ordered Ta$_{2.5}$Nb$_{0.5}$Ir$_2$PtAl$_2$Sb (space group C222), temperature: 300
functional: Boltzmann equation in PET-MAD, on a structure that the potential relaxed and DFT didn't
share of the lattice thermal conductivity that is tunnelling between modes at 300 K by the Boltzmann equation in a learned potential: 0.88 %
share of the heat-carrying phonons' scattering that is by four-phonon collisions at 300 K by the Boltzmann equation in a learned potential: 4.1 %
free path beyond which half of the heat is carried at 300 K by the Boltzmann equation in a learned potential: 101.1 nm
lattice thermal conductivity along a at 300 K by the Boltzmann equation in a learned potential: 18.07 W/(m K)
lattice thermal conductivity along b at 300 K by the Boltzmann equation in a learned potential: 12.42 W/(m K)
lattice thermal conductivity along c at 300 K by the Boltzmann equation in a learned potential: 18.64 W/(m K)